compound & case & method & remark & energy of the transition state with respect to the neutral site plus free HF [eV] \\
\hline
intact Si-O bond near the SiO$_2$/Si interface on the (001) face & 0.7 Å into the amorphous SiO2 from interface 1, total charge 0, reaction: among the atoms of Si-O + HF, a step that breaks F-H and forms Si-F and O-H & DFT-r2SCAN & one path at one site in one model; a more direct path may be much lower; not checked against measurements & 0.89 \\
non-defective Al–O bond near the interface of amorphous Al$_2$O$_3$ on the SnO(001) surface & 0.4 Å into the amorphous Al2O3 from interface 1, total charge 0, reaction: Al-O + HF → Al-F + H-O & HISS & one path at one site in one model; the bonds that change differ from those named; an end point may not be fully relaxed; may include a change elsewhere in the stack; more than one step, with one saddle converged; HSE06 and r2SCAN have different tops; not checked against measurements & 0.39 \\
non-defective Hf–O bond near the amorphous HfO$_2$/1L-MoS$_2$ interface & 2.1 Å into the amorphous HfO2 from interface 1, total charge 0, reaction: Hf-O + HF → Hf-F + H-O & RPBE & one path at one site in one model; a doubtful saddle; no saddle lies above both ends; not checked against measurements & 1.15 \\